{"compound": "near-interface Si vacancy at nitrided SiO2 on the polar faces of 4H-SiC", "system": "1.3 Å into the 4H-SiC from interface 2, the C face, (000-1), of 4H-SiC against nitrided SiO2, at a site bonded to 2 C + 2 N", "method": "HSE06 hybrid DFT", "remark": "one site in one model; one charge is only metastable; this method missed its lab check", "-3/-4 trap level above the valence band edge of 4H-SiC [eV]": 4.21, "depth of the -3/-4 charge transition level below the conduction band edge of 4H-SiC [eV]": -1.08, "-3/-4 trap level above the valence band edge of amorphous SiO2 [eV]": 6.50, "conduction band minimum of amorphous SiO2 minus the (-3/-4) charge transition level [eV]": 0.98}